Formula	Symmetry	Method	Result	lab value
NaSr4GdAg6As6O24	P-1, No. 2	DFT-r2SCAN	D_calc 5.39 g/cm³; energy relative to competing phases 42 meV per atom; cohesive energy (E_coh) 4.51 eV/atom	-
Ag3PtK2	P6_3/mmc, No. 194	r2SCAN+rVV10	D_calc 7.50 g/cm³; energy relative to competing phases 55 meV per atom; cohesive energy (E_coh) 2.93 eV/atom; DOS at the Fermi level 0.19 per eV per atom	-
Cs2S2	Immm	r2SCAN+rVV10	D_calc 3.30 g/cm³; energy relative to competing phases 12 meV per atom; cohesive energy (E_coh) 3.08 eV/atom	density = 3.83 g/cm³
MoSn5AlCd5Ag12Te12Se12	C2, No. 5	r2SCAN+rVV10	D_calc 5.88 g/cm³; cohesive energy (E_coh) 3.06 eV/atom	-
NaNbO3	R3c	DFT-r2SCAN	D_calc 4.55 g/cm³; energy relative to competing phases -51 meV per atom; cohesive energy (E_coh) 5.94 eV/atom	NaNbO3 (lueshite, Pbcm): density = 4.575 g/cm³ (X-ray density)
CaSiN2	Pbca, No. 61	DFT-r2SCAN	D_calc 3.33 g/cm³; energy relative to competing phases 17 meV per atom; cohesive energy (E_coh) 5.51 eV/atom	-
LiSi3As3	P6_3/m, No. 176	r2SCAN+rVV10	D_calc 3.12 g/cm³; energy relative to competing phases 29 meV per atom; cohesive energy (E_coh) 3.83 eV/atom	-
Nb10O23	P-1, No. 2	DFT-r2SCAN	D_calc 4.72 g/cm³; energy relative to competing phases 12 meV per atom; cohesive energy (E_coh) 6.78 eV/atom; DOS at the Fermi level 0.15 per eV per atom	-
Cs2B4C5N3	R-3m	r2SCAN+rVV10	D_calc 2.68 g/cm³; energy relative to competing phases 33 meV per atom; cohesive energy (E_coh) 6.36 eV/atom; DOS at the Fermi level 0.15 per eV per atom	-
BiAsO4	P2_1/m, No. 11	r2SCAN+D4	D_calc 6.61 g/cm³; energy relative to competing phases 22 meV per atom	BiAsO4 (monoclinic, P21/c): density = 7.14 g/cm³ (298 K)
SnMgF6	R-3, No. 148	DFT-r2SCAN	D_calc 3.98 g/cm³; energy relative to competing phases -94 meV per atom; cohesive energy (E_coh) 4.45 eV/atom	-
Zr3MgC2N2	P-4m2, No. 115	DFT-r2SCAN	D_calc 5.91 g/cm³; energy relative to competing phases 62 meV per atom; cohesive energy (E_coh) 6.70 eV/atom; DOS at the Fermi level 0.07 per eV per atom	-
In2Hf3N2	C2/m, No. 12	DFT-r2SCAN	D_calc 11.50 g/cm³; cohesive energy (E_coh) 5.89 eV/atom; DOS at the Fermi level 0.474 per eV per atom	-
Ba4PdIn2O8	I4/mmm	DFT-r2SCAN	D_calc 6.62 g/cm³; energy relative to competing phases 31 meV per atom; cohesive energy (E_coh) 4.88 eV/atom	-
Cu3Ge2Ta2O12	Pn-3, No. 201	r2SCAN+U	D_calc 7.48 g/cm³; energy relative to competing phases 21 meV per atom	-
SnBa3S5	Pnma, No. 62	DFT-r2SCAN	D_calc 4.30 g/cm³; energy relative to competing phases 31 meV per atom; cohesive energy (E_coh) 4.50 eV/atom	-
Ga6Pt8Y3	P-6m2, No. 187	DFT-r2SCAN	D_calc 12.22 g/cm³; energy relative to competing phases 99 meV per atom; cohesive energy (E_coh) 5.33 eV/atom; DOS at the Fermi level 0.36 per eV per atom	-
SnCl2F2	I4_1/a, No. 88	DFT-r2SCAN	D_calc 3.00 g/cm³; energy relative to competing phases 24 meV per atom; cohesive energy (E_coh) 3.42 eV/atom	-
TaHfBiO6	P312, No. 149	DFT-r2SCAN	D_calc 8.93 g/cm³; energy relative to competing phases 71 meV per atom; cohesive energy (E_coh) 6.55 eV/atom	-
CdMgSrP2	C2/m, No. 12	DFT-PBEsol	D_calc 4.16 g/cm³; energy relative to competing phases 8 meV per atom	-
Sn2Sc2Mg2O9	P-3c1, No. 165	DFT-r2SCAN	D_calc 5.01 g/cm³; energy relative to competing phases 43 meV per atom; cohesive energy (E_coh) 5.69 eV/atom	-
NaTcO3	P21/m	DFT-r2SCAN	D_calc 5.19 g/cm³; energy relative to competing phases 28 meV per atom; cohesive energy (E_coh) 4.92 eV/atom; DOS at the Fermi level 0.14 per eV per atom	-
BiBa3O5	P2_1, No. 4	r2SCAN+rVV10	D_calc 6.62 g/cm³; energy relative to competing phases 34 meV per atom; cohesive energy (E_coh) 4.97 eV/atom	-
Zn4GaAlAs2Se4	C222	DFT-r2SCAN	D_calc 4.99 g/cm³; energy relative to competing phases 39 meV per atom; cohesive energy (E_coh) 3.06 eV/atom	-